We ran PBEsol+DMFT on the (001) Ga3Co4Hf2 surface (space group C2/m) (film thickness 7.8 Å) and found that its largest paramagnetic-state d-shell local moment at long times is 0.306 Bohr magnetons, its largest instantaneous d-shell magnetic moment is 1.448 Bohr magnetons and its m*/m_band is 1.354.
When ReRa2AgS5O (space group I4mm) is calculated with OFR2, the mean atomic volume is 22.4 Å³/atom.
When Cd on the Ti site (3-fold site) in AlTi4N3 MAX phase (with 12.5% cadmium) is calculated with r²SCAN, the a-axis lattice constant is 2.991 Å, the lattice parameter c is 24.35 Å, the mean distance between the dopant and its 3 nearest neighbours is 2.798 Å and the ΔV/V (per-atom volumes) is 4.768 %.
When Hf on the In site (site 1 of 2) in Al3GaIn2P6 (space group P3m1) (site fraction 1/6) is calculated with MS1 (remark: doubtful: the moment doesn't fit the electron count, so bands are partly filled on this k-mesh), the net spin magnetic moment per cell is 0.504 Bohr magnetons and the largest local spin magnetic moment μ_spin is 0.227 Bohr magnetons.
We ran GGA-PBEsol on the neutral Zn vacancy in ZnMg5 (space group R32) (48-site supercell) (remark: doubtful) and found that its DOS near EF (about ±0.4 eV) is 0.349 states/eV per atom.
When PdYAs2 (space group C2/m) is calculated with LDA, the DOS near EF (about ±0.4 eV) is 0.638 states/eV per atom.
When the (10-10) Sc2SiTe surface (space group R-3m) (film thickness 3.4 Å) is calculated with HSE (remark: doubtful: it includes the strain energy of another functional's geometry), the surface energy per unit area is 1.27 J m-2.
When Sn3NiRu2Sc3 (space group P-62m) is calculated with HSE, the calculated band gap Eg is 0.00 eV.
When neutral antisite Si on the Mg sublattice in Al3RhMg3Si2 (space group P31m) (54-atom host supercell, chemical potentials taken from the elemental phases) is calculated with LDA (remark: doubtful: it includes the strain energy of another functional's geometry), the E_form is 0.93 eV.
We ran HSE on Cu4ScMg (space group F-43m) and found that its Poisson's ratio (Voigt–Reuss–Hill average) is 0.289.
We ran mBEEF on MgHN (space group Ama2) and found that its calculated minimum direct energy gap is 3.485 eV.
When HgTeCl (space group P-1) is calculated with rVV10, the lowest q = 0 optical phonon frequency ν_opt (minus sign if imaginary) is 29.44 cm⁻¹.
When the (11-20) surface of NaYTl2Cl6 (space group R-3) (11.3 Å film) is calculated with SOGGA (remark: doubtful: it includes the strain energy of another functional's geometry), the surface energy per unit area is 0.25 J m-2.
We ran WC on MgCu2-type Co2La (remark: doubtful: a missing or small moment may come from starting with too little spin, or none) and found that its magnetic moment is 0.00 Bohr magnetons per atom.
We ran LDA on Na on the Nb site in RhNb (space group P4/mmm) (site fraction 1/16) and found that its DOS near EF (about ±0.4 eV) is 0.876 states/eV per atom.
We ran LDA on CdInGaGeN4 (space group I-4) (remark: doubtful: it includes the strain energy of another functional's geometry) and found that its E_form is -0.32 eV per atom.
We ran GGA-PBEsol on PdNbTa (space group P4/nmm) and found that its DOS near EF (about ±0.2 eV) is 0.766 states/eV per atom, its G_VRH is 68.19 GPa, its Hill-averaged Young's modulus is 184.5 GPa, its c11 is 282.3 GPa, its c12 is 188.2 GPa and its c13 is 158.7 GPa.
We ran LDA on the neutral In vacancy in ordered In0.25Al0.75P (space group Cm) (48-site supercell) (remark: doubtful: the moment doesn't fit the electron count, so bands are partly filled on this k-mesh) and found that its calculated largest energy gap near the Fermi level is 1.393 eV and its calculated E_gap (HOMO-LUMO) is 0.000 eV.
When PtCo (space group P4/nmm) is calculated with GGA-PBEsol, the DOS near EF (about ±0.2 eV) is 0.997 states/eV per atom, the mean carrier speed at the Fermi energy is 3.767 10⁵ m/s, the DOS spin polarization near EF is -50.12 %, the G_VRH is 115.3 GPa, the Hill-averaged Young's modulus is 300.9 GPa and the c11 is 468.1 GPa. As measured, PtCo (phase not stated) has a Young's modulus of 196.13 GPa (tempered after quenching, partly ordered).
We ran MACE-MPA-0+D3(BJ) (machine-learned potential) on neutral antisite Pt on the Zr sublattice in PtZr2S6 (space group P-3m1) (36-atom host supercell, chemical potentials taken from the elemental phases) and found that its E_form is 4.65 eV.
We ran BEEF-vdW on the neutral Ge self-interstitial in Ni4La2MgGe3 (space group P-4m2) (30-atom host supercell, chemical potentials taken from the elemental phases) (remark: doubtful: it includes the strain energy of another functional's geometry) and found that its E_form is 1.67 eV.
When Sr on the Ca site in InCu4Ca (space group F-43m) (site fraction 1/4) is calculated with GGA-PBEsol, the DOS near EF (about ±0.4 eV) is 0.435 states/eV per atom.
When the (100) Al2VTi surface (space group I4/mmm) (film thickness 11.6 Å) is calculated with r²SCAN, the work function is 4.21 eV.
We ran HSE on Sn on the Sb site (site 1 of 2) in Sc4Sb3Se (space group Cmmm) (site fraction 1/12) and found that its ΔE_sub is 0.94 eV.
When the (100) PtHfSr surface (space group P4/nmm) (film thickness 7.0 Å) is calculated with r2SCAN+SOC, the work function is 3.07 eV.
We ran MEAM (force field) on Pt3Co (space group P4/mmm) (remark: without LO-TO splitting) and found that its ω_max(Γ) is 207 cm⁻¹.
We ran optB88-vdW on Ta on the W site in CuRuW2Nb4 (space group R-3m) (site fraction 1/8) (remark: doubtful: it includes the strain energy of another functional's geometry) and found that its ΔE_sub is 0.06 eV.
We ran PET-MAD-S 1.6 (machine-learned potential) on Cu2Ca2PAs (space group P-6m2) and found that its c44 is 42.05 GPa, its Poisson's ratio (Voigt–Reuss–Hill average) is 0.212, its polycrystalline longitudinal sound velocity is 5.447 km/s, its speed of sound (shear waves, polycrystal) is 3.292 km/s and its θD from the mean sound velocity is 405.5 K.
When ZnC (space group P-3m1) is calculated with HSE06+D3(BJ), the DOS near EF (about ±0.4 eV) is 0.122 states/eV per atom.
We ran HISS on the (100) Zr2N2O surface (space group I4/mmm) (film thickness 8.0 Å) and found that its calculated minimum direct energy gap is 4.363 eV.
We ran r²SCAN on Sc2SiGeO7 (space group Imma) and found that its mean atomic volume is 9.6 Å³/atom.
We ran SevenNet-0 (machine-learned potential) on AlPd6Ba2Sb (space group R-3m) and found that its c44 is 18.48 GPa, its Poisson's ratio (Voigt–Reuss–Hill average) is 0.380, its polycrystalline longitudinal sound velocity is 3.763 km/s, its speed of sound (shear waves, polycrystal) is 1.655 km/s and its θD from the mean sound velocity is 192.9 K.